Formula  Space group  Theory  Remark  Energy above the convex hull [meV atom⁻¹]  Calculated density [g/cm3]
Pr2Zr2O5Se2  I4/mmm  r²SCAN  4f levels left out  7  5.73